Calculated properties

| compound | space group | case | method | result |
|---|---|---|---|---|
| Na2O4TlV | I-42m | N-on-O substitution | the study of a defect (r²SCAN, along one configuration coordinate) | defect's Huang-Rhys factor 14.4 |
| AgLiS3Si | P2_1/c | P-on-S substitution | the study of a defect (r²SCAN+rVV10, along one configuration coordinate) | defect's Huang-Rhys factor 6.8 |
| AgF5Sn | C2/c | In-on-Sn substitution | the study of a defect (r²SCAN, along one configuration coordinate) | defect's Huang-Rhys factor 18.5; room-temperature width of the acceptor's emission band 0.58 eV |
| Al2MgS2Te2 | C2 | Be-on-Al substitution | the study of a defect (r²SCAN+rVV10, along one configuration coordinate) | defect's Huang-Rhys factor 24.5; room-temperature width of the acceptor's emission band 0.46 eV |
| SeTe4Zn5 | C2 | Sb-on-Te substitution | the study of a defect (r²SCAN, along one configuration coordinate) | defect's Huang-Rhys factor 9.2; room-temperature width of the acceptor's emission band 0.24 eV |
| AgInGeS4 | Pna21 | Ga on Ge's site | the study of a defect (r²SCAN, along one configuration coordinate) | defect's Huang-Rhys factor 8.2; room-temperature width of the acceptor's emission band 0.28 eV |
| BeCdS2 | Pca2_1 | P-on-S substitution | the study of a defect (r²SCAN+rVV10, along one configuration coordinate) | defect's Huang-Rhys factor 9.2; room-temperature width of the acceptor's emission band 0.37 eV |
| AlCuMg3Te5 | C222 | Ni-on-Cu substitution | the study of a defect (r²SCAN+rVV10, along one configuration coordinate) | defect's Huang-Rhys factor 5.7; room-temperature width of the acceptor's emission band 0.23 eV |
| Be2SeTe | Cmmm | As-on-Se substitution | the study of a defect (r²SCAN+rVV10, along one configuration coordinate) | defect's Huang-Rhys factor 5.2; room-temperature width of the acceptor's emission band 0.32 eV |
| Be2HgS5Zn2 | P2/c | P-on-S substitution | the study of a defect (r²SCAN+rVV10, along one configuration coordinate) | defect's Huang-Rhys factor 13.7; room-temperature width of the acceptor's emission band 0.40 eV |
| AlITe | Pnma | Be-on-Al substitution | the study of a defect (r²SCAN+rVV10, along one configuration coordinate) | defect's Huang-Rhys factor 17.9 |
| Y3CuSiSe7 | P63 | As on Se's site | the study of a defect (r²SCAN, along one configuration coordinate) | defect's Huang-Rhys factor 16.5 |
| BaCu2GeS4 | P3121 | P on S's site | the study of a defect (r²SCAN, along one configuration coordinate) | defect's Huang-Rhys factor 7.2 |
| La2SiO4Te | Pbcm | Ca on La's site | the study of a defect (r²SCAN, along one configuration coordinate) | defect's Huang-Rhys factor 29.4 |
| Cu3PS4 | Pmn21 | Ni on Cu's site | the study of a defect (r²SCAN, along one configuration coordinate) | defect's Huang-Rhys factor 4.1; room-temperature width of the acceptor's emission band 0.23 eV |
| LiCd2Zn2AlS6 | I-42d | P on S's site | the study of a defect (r²SCAN+rVV10, along one configuration coordinate) | defect's Huang-Rhys factor 11.3; room-temperature width of the acceptor's emission band 0.35 eV |